When the reaction P2* → 2 P* on Al-terminated θ-CuAl2(001) is calculated with harmonic transition-state theory on RPBE//rev-vdW-DF2 (remark: the surface itself rearranges), the log10 of the forward rate constant in s⁻¹ (200 °C) is 10.0, the log10 of the forward rate constant in s⁻¹ (300 °C) is 10.5 and the log10 of the forward rate constant in s⁻¹ (400 °C) is 10.8.